DFT results

| Compound | Functional | Remark | 0 K thermochemical threshold energy [eV] |
|---|---|---|---|
| gas-phase dissociative ionization e⁻ + Ta(NEt2) → Ta + NEt2⁺ (rearranged) + 2 e⁻ | B2GP-PLYP-D3(BJ)//ωB97X-D3(BJ) | not checked against measurements; spin-contaminated; an atom's spin-orbit lowering may be too small | 8.65 |
| gas-phase EI fragmentation of (ZnCl2)2 giving [ZnCl2]⁺ + ZnCl2 + 2e⁻ | ωB97M-V//ωB97X-D3(BJ) | not checked against measurements | 12.62 |